According to r²SCAN, In8Pb2Sn (I4/mmm) has a ΔEf of 0.03 eV atom⁻¹.